Calculated properties

With PBEsol + Boltzmann transport with a constant mean free path, we obtain for CaCu5-type SrCu5 [P6/mmm] (r2SCAN structure) (remark: not checked against measurements) a transverse Lorentz-force magnetoresistance Δρ/ρ (mean over three axes, B × MFP = 100 T nm) of 2.7 %, a transverse Lorentz-force magnetoresistance Δρ/ρ (mean over three axes, B × MFP = 1000 T nm) of 55 %, a longitudinal orbital MR (three-axis average, field × mean free path = 100 T nm) of 1.3 % and a longitudinal orbital MR (three-axis average, field × mean free path = 1000 T nm) of 22 %. With RPBE + transition-state theory with r2SCAN vibrations, we obtain for CuAl2 [I4/mcm, No. 140] (ideal stoichiometry) (remark: the same calculation in r2SCAN missed its lab check on diffusion in compounds; a lower path may exist) an E_a of the formula-unit net-transport diffusivity (not tracer) at 300 °C, ∥ c of 1.71 eV, a log10 D_c of whole formula units (D_c in cm²/s, net transport along c, not tracer) at 100 °C of -24.1, a log10 D_c of whole formula units (D_c in cm²/s, net transport along c, not tracer) at 300 °C of -16.2 and a log10 D_c of whole formula units (D_c in cm²/s, net transport along c, not tracer) at 400 °C of -13.9. Calculations on an O atom (bonded to 3 In and 1 Zn; 2.46 Å from the defect) at an O vacancy holding two H (charge 0; as two H on metals; the missing O was bonded to 3 In and 1 Zn; nearest metals Zn at 1.9 Å, In at 2.1 Å, In at 2.2 Å, In at 2.7 Å and Zn at 3.2 Å) in a-InZnO (In:Zn = 1:1) with LAK on r2SCAN geometries (remark: such values missed their lab check; a learned potential made the glass) yield a ¹⁷O quadrupolar coupling constant C_Q of 1.27 MHz. Calculations on S on O's site in rutile GeO2 [P42/mnm] (neutral, 1e20 defects/cm³, averaged over directions) with HSE06 (partly with r2SCAN force constants) + T-matrix and Boltzmann transport (remark: the same calculation in r2SCAN missed its lab check) yield a lattice thermal conductivity κ_L at 200 K of 65.5 W/mK, a lattice thermal conductivity κ_L at 400 K of 30.6 W/mK and a lattice thermal conductivity κ_L at 600 K of 20.3 W/mK. Calculations on an O atom (neighbours Ga at 1.86 Å (which has 4 O), In at 2.20 Å (6 O), In at 2.22 Å (5 O), In at 2.29 Å (5 O)) in underdense amorphous InGaZnO4 of density 5.53 g/cm³ (no defects, quench #1, broadening = 1 eV, energy calibrated to expt. ZnO peak) with LAK with a full core hole on r2SCAN geometries (remark: such values missed their lab check; a learned potential made the glass) yield an O K-edge XANES onset energy at σ = 0.25 Mb of 531.88 eV, a centre of gravity of the oxygen K-edge X-ray absorption spectrum over 528–548 eV of 538.52 eV, a 1st peak energy in O K-XANES (of 3 peaks) of 533.4 eV, an energy position of oxygen K-edge XANES peak 2 of 3 of 537.5 eV and a hν at O K-edge XAS peak 3 of 3 of 539.8 eV. With LAK on r2SCAN geometries, we obtain for an O atom (bonded to 2 In, 1 Ga and 1 Zn at 1.92 to 2.27 Å) in amorphous In-Ga-Zn oxide (In:Ga:Zn = 2:1:1) (defect-free, quenched sample 1) (remark: such values missed their lab check; a learned potential made the glass) a ¹⁷O quadrupolar coupling constant C_Q of -2.69 MHz. With rev-vdW-DF2, we obtain for a parallel bilayer of CdI2-type ZnCl2 on H-MoTe2 sliding from AbA BcA to AbA CaB stacking (stacking sequence read from the bottom up, capital letters denote anions, lattice-matched by strain) (remark: not checked against measurements; sensitive to the choice of valence shells) an interlayer binding energy (in AbA BcA stacking) of 16.13 meV/Å², a sliding barrier (out of AbA BcA stacking) of 16.05 meV per unit cell, a sliding barrier per area (out of AbA BcA stacking) of 1.486 meV/Å², an interlayer sliding barrier starting from the AbA CaB configuration of 5.22 meV per unit cell and a peak interlayer shear stress (out of AbA BcA stacking) of 313 MPa. With LC-ωPBE-D3(BJ)/SMD//B3LYP-D4, we obtain for the aqueous reaction HF + Si(NH2)(OSiH3)3 → SiF(NH2)(OSiH3)2 + SiH3(OH) (undissociated molecules at 1 mol/L in pure water, no explicit solvent) (remark: checked against only a few measurements; the continuum hydrates HF too weakly) a reaction Gibbs energy Δ_rG at 25 °C of -28.5 kJ/mol.